DFT results

the homogeneous gas reaction in which WHBr₄ and AlH₃ swap ligands to yield WH₂Br₃ and AlH₂Br was studied in ωB97X-D3(BJ), where its W-H distance (new bond in the first product) equals 1.66 Å, its W-H Mayer bond order (new bond in the first product) equals 0.92, its Hirshfeld charge on the W in the first product equals 0.35 e, its Al-Br distance (new bond in the second product) equals 2.25 Å, its Al-Br Mayer bond order (new bond in the second product) equals 1.18 and its Hirshfeld charge on the Al in the second product equals 0.49 e.

Within ωB97X-D3(BJ), the homogeneous gas reaction in which WBr₅ and SiH(CH₃)₃ swap ligands to yield WHBr₄ and SiBr(CH₃)₃ is found to have a W-H distance (new bond in the first product) of 1.67 Å, a W-H Mayer bond order (new bond in the first product) of 0.91, a Hirshfeld charge on the W in the first product of 0.38 e, a Si-Br distance (new bond in the second product) of 2.24 Å, a Si-Br Mayer bond order (new bond in the second product) of 1.06 and a Hirshfeld charge on the Si in the second product of 0.37 e.